Calculated properties

monoclinic Y4Te3Se4 (space group C2/m, no. 12) by r2SCAN+rVV10 → pressure derivative of the band gap -64.4 meV/GPa, theoretical band gap volume deformation potential 3.27 eV, theoretical logarithmic volume derivative of the minimum direct bandgap 3.48 eV, bulk modulus of elasticity 50.8 GPa
NASICON-type sodium titanium phosphate by r²SCAN → pressure derivative of the band gap 27.6 meV/GPa, theoretical band gap volume deformation potential -3.14 eV, theoretical logarithmic volume derivative of the minimum direct bandgap -2.64 eV, bulk modulus of elasticity 114 GPa
rock-salt potassium fluoride by r²SCAN → pressure derivative of the band gap 154 meV/GPa, theoretical band gap volume deformation potential -5.44 eV, theoretical logarithmic volume derivative of the minimum direct bandgap -5.44 eV, bulk modulus of elasticity 35.4 GPa; vs experiment: bulk modulus 30.5 GPa (rocksalt, 293 K)
C18H10FeN6Ni (space group Pnnm) by r2SCAN+rVV10 → pressure derivative of the band gap 26.2 meV/GPa, theoretical band gap volume deformation potential -0.62 eV, theoretical logarithmic volume derivative of the minimum direct bandgap -0.54 eV, bulk modulus of elasticity 23.7 GPa
tetragonal Li6ZnO4 (space group P4_2/nmc, no. 137) by r²SCAN → pressure derivative of the band gap 52.5 meV/GPa, theoretical band gap volume deformation potential -4.99 eV, theoretical logarithmic volume derivative of the minimum direct bandgap -4.99 eV, bulk modulus of elasticity 95.0 GPa
triclinic Na6Zn(SO4)4·2H2O (space group P-1, no. 2) by r²SCAN → pressure derivative of the band gap 111 meV/GPa, theoretical band gap volume deformation potential -4.72 eV, theoretical logarithmic volume derivative of the minimum direct bandgap -4.69 eV, bulk modulus of elasticity 42.5 GPa
tetragonal Ag4ZnF6 (space group P4/mnc, no. 128) by r²SCAN → pressure derivative of the band gap -23.6 meV/GPa, theoretical band gap volume deformation potential 1.33 eV, theoretical logarithmic volume derivative of the minimum direct bandgap 1.33 eV, bulk modulus of elasticity 56.4 GPa
cubic Ca8PtN4 (space group F-43m, no. 216) by r²SCAN → pressure derivative of the band gap -7.3 meV/GPa, theoretical band gap volume deformation potential 0.39 eV, theoretical logarithmic volume derivative of the minimum direct bandgap 0.87 eV, bulk modulus of elasticity 53.1 GPa
tetragonal BaMn2Bi2 (space group I4/mmm, no. 139) by r2SCAN+rVV10 → pressure derivative of the band gap -61.6 meV/GPa, theoretical band gap volume deformation potential 2.44 eV, theoretical logarithmic volume derivative of the minimum direct bandgap 2.82 eV, d ln M/d ln V 0.22, bulk modulus of elasticity 39.6 GPa
orthorhombic Ba2SiS4 (barium thiosilicate) (space group Ama2, no. 40) by r2SCAN+rVV10 → pressure derivative of the band gap -7.0 meV/GPa, theoretical band gap volume deformation potential 0.26 eV, theoretical logarithmic volume derivative of the minimum direct bandgap 1.34 eV, bulk modulus of elasticity 36.4 GPa
triclinic C12H14N2O3 (space group P-1, no. 2) by r2SCAN+rVV10 → pressure derivative of the band gap -67.7 meV/GPa, theoretical band gap volume deformation potential 0.88 eV, theoretical logarithmic volume derivative of the minimum direct bandgap 0.92 eV, bulk modulus of elasticity 12.9 GPa
tetragonal KNiPS4 (space group P4_2/mnm, no. 136) by r2SCAN+rVV10 → pressure derivative of the band gap -26.2 meV/GPa, theoretical band gap volume deformation potential 0.50 eV, theoretical logarithmic volume derivative of the minimum direct bandgap 0.62 eV, bulk modulus of elasticity 18.9 GPa
BeGeP2 (space group I-42d) by r²SCAN → pressure derivative of the band gap -20.6 meV/GPa, theoretical band gap volume deformation potential 1.88 eV, theoretical logarithmic volume derivative of the minimum direct bandgap 2.45 eV, bulk modulus of elasticity 91.2 GPa
tetragonal Rb3Cr(O2)4 (space group I-42m, no. 121) by r²SCAN → pressure derivative of the band gap 10.2 meV/GPa, theoretical band gap volume deformation potential -0.36 eV, theoretical logarithmic volume derivative of the minimum direct bandgap -1.07 eV, d ln M/d ln V 0.28, bulk modulus of elasticity 35.5 GPa
tetragonal GaSbO4 (gallium antimonate) (space group I4_1md, no. 109) by r²SCAN → pressure derivative of the band gap 48.6 meV/GPa, theoretical band gap volume deformation potential -10.3 eV, theoretical logarithmic volume derivative of the minimum direct bandgap -10.3 eV, bulk modulus of elasticity 211 GPa
orthorhombic Ag2ZnI4 (silver tetraiodozincate) (space group Pmn2_1, no. 31) by r2SCAN+rVV10 → pressure derivative of the band gap -22.5 meV/GPa, theoretical band gap volume deformation potential 0.41 eV, theoretical logarithmic volume derivative of the minimum direct bandgap 0.41 eV, bulk modulus of elasticity 18.2 GPa